Simulation summary

| crystal | space group | case | functional | remark | IP [eV] |
|---|---|---|---|---|---|
| NaRaIrH6 | F-43m | (110) surface, 11.2 Å film | r2SCAN+rVV10+SOC | - | 4.33 |
| InAl4P5 | I-4 | (100) surface, 17.5 Å film | r2SCAN+D3(BJ)-ATM | - | 5.24 |
| BaSrCdAs2 | Cmc21 | (100) surface, 9.0 Å film | GGA-PBEsol | - | 3.70 |
| Cd₆S₂Se₃Te(10-10) surface | P31m, no. 157 | d_slab = 19.3 Å | HSE | - | 6.23 |
| Cs₂TlAs(010) surface | Amm2, no. 38 | d_slab = 5.6 Å | HSE | - | 1.77 |
| SrAgBi | P63mc | (11-20) surface, 9.8 Å film | HISS | - | 3.82 |
| KLaSSe(11-20) surface | R3m, no. 160 | d_slab = 6.5 Å | r²SCAN | - | 4.30 |
| In₃P₂As(100) surface | Pmn2₁, no. 31 | d_slab = 10.5 Å | r²SCAN | - | 5.30 |
| Li2NiO3 | C2/m | (010) surface, 4.2 Å film | r²SCAN | doubtful | 5.67 |
| K₂LaO₆At(110) surface | Fm-3m, no. 225 | d_slab = 9.2 Å | LAK | - | 5.77 |
| RbAg₂Cl₃ | - | (010) surface slab, slab thickness of about 8 Å, indexed in the ordered cell, Ag atoms nearest the surface replaced with Au | HSE | - | 5.77 |
| In2ZrI6 | R-3 | sheet, 2 layers | r2SCAN+rVV10 | - | 5.72 |
| InSb2Se | P-1 | (010) surface, 14.0 Å film | GGA-PBEsol | - | 4.79 |
| CaSnO₃ | - | (110) surface slab, around 12 Å in thickness, indices relative to the ordered structure's axes | GGA-PBEsol | - | 5.67 |
| HfS₂ | - | Ti substitutional on Hf (Ti_Hf) in a sheet, 6.25% Ti doping | GGA-PBEsol | - | 6.26 |
| Bi2Sb2Ga2Te9 | C2/m | sheet, 2 layers | HSE | doubtful: this k-mesh is coarse for a metal | 5.07 |
| Cs2AgAuCl6 | I4/mmm | (100) surface, 14.4 Å film | r²SCAN | - | 6.33 |
| ScSbTe₃(010) surface | Pnma, no. 62 | d_slab = 6.3 Å | GGA-PBEsol | - | 5.06 |
| CuPtBiS3 | P212121 | (001) surface, 18.7 Å film | HSE | - | 5.54 |
| HfSn4S9Se | - | sheet | N12-SX | - | 6.77 |
| USeO₅ | P2₁/m, no. 11 | two-dimensional (2D) nanosheet, 2 monolayers | r2SCAN+D3(BJ)-ATM | - | 7.36 |
| LiAuH2 | R-3m | (11-20) surface, 11.0 Å film | GGA-PBEsol | - | 4.57 |
| Li₂YO₆I(11-20) surface | R-3, no. 148 | d_slab = 5.1 Å | HSE | - | 7.16 |
| KSbF₆(001) surface | Fm-3m, no. 225 | d_slab = 9.0 Å | PBEsol+D3(BJ) | - | 9.52 |
| Hg2Zn3S4Se | Cm | (010) surface, 7.9 Å film | r2SCAN+D4 | - | 6.06 |
| YWN₃(001) surface | Cmcm, no. 63 | d_slab = 9.0 Å | GGA-PBEsol | - | 6.49 |
| rutile HfO₂(001) surface | - | d_slab = 6.4 Å | HSE06@PBE | - | 7.65 |
| ScPbIO₆(11-20) surface | P312, no. 149 | d_slab = 10.7 Å | r²SCAN | - | 7.37 |
| CsRb2MgBr5 | Immm | (100) surface, 7.9 Å film | GGA-PBEsol | - | 5.07 |
| monoclinic ZnMoO₄(001) surface | - | d_slab = 9.7 Å | HSEsol | - | 8.99 |
| CrAsTe(100) surface | Pca2₁, no. 29 | d_slab = 9.4 Å | r²SCAN | - | 5.04 |
| GaAl₂PSb₂(010) surface | Cm, no. 8 | d_slab = 6.3 Å | r²SCAN | - | 5.28 |